ωB97M-V/SMD//B3LYP-D4 gives the second intermediate in the aqueous oxidation of the Si-Ge bond of SiH(GeH3)(OH)-GeH3 (a cluster model of SiGe) by peracetic acid (3 further explicit waters, etchant at 1 mol/L, multistep oxidation; at this point: adduct) a Si-Ge Wiberg bond order (bond to the leaving group) of 0.96, an intrinsic atomic orbital charge on the central Si of 0.69 e and an intrinsic atomic orbital charge on the leaving Ge of 0.22 e.
ωB97M-V/SMD//B3LYP-D4 gives the second transition state in the aqueous oxidation of the Si-Ge bond of Si(GeH3)(OH)2-GeH3 (a cluster model of SiGe) by H2O2 with HCl (3 further explicit waters, etchant at 1 mol/L, its parts already together, multistep oxidation; at this point: Ge-O forms, Si-Ge breaks, O-O breaks and H transfer) a Si-Ge Wiberg bond order (bond to the leaving group) of 0.67, an intrinsic atomic orbital charge on the central Si of 1.25 e and an intrinsic atomic orbital charge on the leaving Ge of 0.13 e.
ωB97M-V/SMD//B3LYP-D4 gives the intermediate in the aqueous oxidation of the Si-Ge bond of SiH2F-GeH3 (a cluster model of SiGe) by HO2⁻ (3 further explicit waters, etchant at 1 mol/L, multistep oxidation; at this point: adduct) a Si-Ge Wiberg bond order (bond to the leaving group) of 0.89, an intrinsic atomic orbital charge on the central Si of 0.98 e, an intrinsic atomic orbital charge on the leaving Ge of 0.13 e and a Si-O Wiberg bond order (new bond) of 0.47.
ωB97M-V/SMD//B3LYP-D4 gives the second transition state in the aqueous cleavage of the Si-Ge bond of SiH(OH)2-GeH3 (a cluster model of SiGe) by water (3 further explicit waters, in pure water, associative path; at this point: Si-Ge breaks) a Si-Ge Wiberg bond order (bond to the leaving group) of 0.22, an intrinsic atomic orbital charge on the central Si of 1.61 e and an intrinsic atomic orbital charge on the leaving Ge of -0.33 e.
ωB97M-V/SMD//B3LYP-D4 predicts that the first intermediate (INT1) of the Si(GeH<sub>3</sub>)(OH)<sub>2</sub>-GeH<sub>3</sub> + HF<sub>2</sub>⁻ reaction in water (Si–Ge bond cleavage, cluster model of SiGe) (no further explicit waters, etchant at 1 mol/L, associative path; at this point: adduct) has a Si-Ge Wiberg bond order (bond to the leaving group) of 0.88, an intrinsic atomic orbital charge on the central Si of 1.24 e, an intrinsic atomic orbital charge on the leaving Ge of 0.12 e and a Si-F Wiberg bond order (new bond) of 0.42.
ωB97M-V/SMD//B3LYP-D4 predicts that the first intermediate (INT1) of the Si(GeH<sub>3</sub>)<sub>2</sub>F-GeH<sub>3</sub> + HF<sub>2</sub>⁻ reaction in water (Si–Ge bond cleavage, cluster model of SiGe) (3 further explicit waters, etchant at 1 mol/L, associative path; at this point: adduct) has a Si-Ge Wiberg bond order (bond to the leaving group) of 0.95, an intrinsic atomic orbital charge on the central Si of 0.74 e and an intrinsic atomic orbital charge on the leaving Ge of 0.20 e.
ωB97M-V/SMD//B3LYP-D4 gives the first transition state (TS1) along the pathway by which H<sub>3</sub>PO<sub>4</sub> breaks the Si–Ge bond of Si(GeH<sub>3</sub>)(OH)<sub>2</sub>-GeH<sub>3</sub> (a cluster representing SiGe) in water (3 further explicit waters, etchant at 1 mol/L, associative path; at this point: Si-O forms) a Si-Ge Wiberg bond order (bond to the leaving group) of 0.91, an intrinsic atomic orbital charge on the central Si of 1.17 e, an intrinsic atomic orbital charge on the leaving Ge of 0.19 e and a Si-O Wiberg bond order (forming bond) of 0.22.
ωB97M-V/SMD//B3LYP-D4 predicts that the intermediate for Si-Ge bond breaking in aqueous HF etching of SiGe (cluster model SiH<sub>3</sub>-GeH<sub>3</sub>) (3 further explicit waters, etchant at 1 mol/L, associative path; at this point: adduct) has a Si-Ge Wiberg bond order (bond to the leaving group) of 0.78, an intrinsic atomic orbital charge on the central Si of 0.71 e, an intrinsic atomic orbital charge on the leaving Ge of 0.02 e and a Si-F Wiberg bond order (new bond) of 0.31.
ωB97M-V/SMD//B3LYP-D4 predicts that TS1 for Si-Ge hydrolysis of SiHF<sub>2</sub>-GeH<sub>3</sub> (SiGe cluster model) in water (3 further explicit waters, in pure water, associative path; at this point: Si-O forms and 2 H transfers) has a Si-Ge Wiberg bond order (bond to the leaving group) of 0.89, an intrinsic atomic orbital charge on the central Si of 1.37 e, an intrinsic atomic orbital charge on the leaving Ge of 0.11 e and a Si-O Wiberg bond order (forming bond) of 0.50.
ωB97M-V/SMD//B3LYP-D4 gives the first intermediate (INT1) of the SiHF<sub>2</sub>-GeH<sub>3</sub> + OH⁻ reaction in water (Si–Ge bond cleavage, cluster model of SiGe) (3 further explicit waters, etchant at 1 mol/L, associative path; at this point: adduct) a Si-Ge Wiberg bond order (bond to the leaving group) of 0.88, an intrinsic atomic orbital charge on the central Si of 1.36 e, an intrinsic atomic orbital charge on the leaving Ge of 0.10 e and a Si-O Wiberg bond order (new bond) of 0.67.
ωB97M-V/SMD//B3LYP-D4 predicts that the first transition state of Si-Ge bond breaking in the wet etching of SiGe by aqueous OH⁻ (cluster model Si(GeH<sub>3</sub>)<sub>3</sub>-GeH<sub>3</sub>) (3 further explicit waters, etchant at 1 mol/L, associative path; at this point: Si-O forms) has a Si-Ge Wiberg bond order (bond to the leaving group) of 0.85, an intrinsic atomic orbital charge on the central Si of 0.18 e, an intrinsic atomic orbital charge on the leaving Ge of 0.09 e and a Si-O Wiberg bond order (forming bond) of 0.17.
ωB97M-V/SMD//B3LYP-D4 predicts that the first transition state in the aqueous cleavage of the Si-Ge bond of Si(GeH3)3-GeH3 (a cluster model of SiGe) by F⁻ (3 further explicit waters, etchant at 1 mol/L, associative path; at this point: Si-F forms) has a Si-Ge Wiberg bond order (bond to the leaving group) of 0.96, an intrinsic atomic orbital charge on the central Si of 0.23 e, an intrinsic atomic orbital charge on the leaving Ge of 0.24 e and a Si-F Wiberg bond order (forming bond) of 0.17.